crystal; system; functional; remark; result
monoclinic (P21/c) Hf0.5Zr0.5O2 with Ba on 3.12% of the cation sites and compensating vacancies on 1.56% of the O sites; clamped to the polar phase's (001) plane at -3% biaxial strain, in its own lowest orientation, one quasi-random Zr16Hf15BaO63 cell; r²SCAN+rVV10; -; "mean Bader charge on Ba atoms 1.52 e; mean Bader charge on Hf atoms 2.71 e; mean Bader charge on Zr atoms 2.67 e; mean Bader charge on O atoms -1.35 e"
antipolar orthorhombic Pbca HfO2 with a barium cation fraction of 3.12% and a compensating oxygen-vacancy concentration of 1.56% of O sites; clamped to the polar phase's (111) plane at -2% biaxial strain, in its own lowest orientation, one quasi-random Hf31BaO63 cell; r²SCAN+rVV10; -; "mean Bader charge on Ba atoms 1.52 e; mean Bader charge on Hf atoms 2.72 e; mean Bader charge on O atoms -1.36 e"
monoclinic (P21/c) ZrO2 with Ba on 3.12% of the cation sites and compensating vacancies on 1.56% of the O sites; clamped to the polar phase's (001) plane at +2% biaxial strain, in its own lowest orientation, one quasi-random Zr31BaO63 cell; r²SCAN+rVV10; -; "mean Bader charge on Ba atoms 1.54 e; mean Bader charge on Zr atoms 2.68 e; mean Bader charge on O atoms -1.34 e"
antipolar orthorhombic Pbca Hf0.5Zr0.5O2 with a barium cation fraction of 3.12% and a compensating oxygen-vacancy concentration of 1.56% of O sites; stress-free, one quasi-random Zr16Hf15BaO63 cell; r²SCAN+rVV10; -; "mean Bader charge on Ba atoms 1.54 e; mean Bader charge on Hf atoms 2.73 e; mean Bader charge on Zr atoms 2.68 e; mean Bader charge on O atoms -1.35 e"
charge-compensated Ba-doped tetragonal Hf0.5Zr0.5O2 (P42/nmc) with Ba on 6.25% of cation sites and vacancies on 3.12% of O sites; clamped to the polar phase's (001) plane at -2% biaxial strain, in its own lowest orientation, one quasi-random Hf15Zr15Ba2O62 cell; r²SCAN+rVV10; the tetragonal cell is distorted, and is tetragonal only on average; "mean Bader charge on Ba atoms 1.54 e; mean Bader charge on Hf atoms 2.72 e; mean Bader charge on Zr atoms 2.68 e; mean Bader charge on O atoms -1.36 e"
charge-compensated Ba-doped tetragonal Hf0.5Zr0.5O2 (P42/nmc) with Ba on 9.38% of cation sites and vacancies on 4.69% of O sites; stress-free, one quasi-random Zr15Hf14Ba3O61 cell; r²SCAN+rVV10; the tetragonal cell is distorted, and is tetragonal only on average; "mean Bader charge on Ba atoms 1.54 e; mean Bader charge on Hf atoms 2.72 e; mean Bader charge on Zr atoms 2.69 e; mean Bader charge on O atoms -1.36 e"
polar orthorhombic (Pca21) ZrO2 with Ba on 6.25% of the cation sites and compensating vacancies on 3.12% of the O sites; stress-free, one quasi-random Zr30Ba2O62 cell; r²SCAN+rVV10; -; "mean Bader charge on Ba atoms 1.54 e; mean Bader charge on Zr atoms 2.68 e; mean Bader charge on O atoms -1.34 e"
barium-doped ZrO2, monoclinic P21/c polymorph, 6.25% cation-site substitution, 3.12% of O sites vacant as compensation; clamped to the polar phase's (001) plane at +2% biaxial strain, in its own lowest orientation, one quasi-random Zr30Ba2O62 cell; r²SCAN+rVV10; -; "mean Bader charge on Ba atoms 1.54 e; mean Bader charge on Zr atoms 2.67 e; mean Bader charge on O atoms -1.34 e"